Calculated properties

crystal & system & method & remark & result \\
\hline
Si at the Σ5(001) twist GB in fcc Cu & solute coverage 1.56 atoms/nm² & DFT (r2SCAN) & this method missed its lab check & energy change on moving the solute from its most stable bulk Cu site to the most stable segregation site (negative if bound) -0.14 eV \\
H transport along the coincidence interface of Cu(111) with β-Si$_{3}$N$_{4}$(0001) & surface cell ratio 9:1, misorientation 0°, ε1 = -0.3% and ε2 = -0.3% in Si$_{3}$N$_{4}$ & RPBE & the same calculation in r2SCAN missed its lab check; an idealized interface & segregation energy from the energetically most favorable site in bulk copper (negative if exothermic) -0.53 eV \\
Ag diffusion along the Cu(111)/N-terminated TiN(111) coincidence interface & surface cell ratio 4:3, misorientation 30°, ε1 = -2.4% and ε2 = -2.4% in TiN & DFT (r2SCAN) & this method missed its lab check; an idealized interface & segregation energy from the energetically most favorable site in bulk copper (negative if exothermic) -0.01 eV \\